* tetragonal PtAg$_{2}$Sr$_{2}$O$_{2}$Se$_{2}$ (#139): DFT-r2SCAN formation energy from the elements -1.32 eV atom⁻¹
* MoMnAs (P4/nmm): PET-OMat-S (machine-learned potential) (remark: not the ground state) G$_{Hill}$ 11.15 GPa, Young's modulus E in the Hill approximation 32.37 GPa, stiffness matrix element C11 117.3 GPa, stiffness matrix element C12 93.15 GPa, stiffness matrix element C13 87.12 GPa, stiffness matrix element C33 276.1 GPa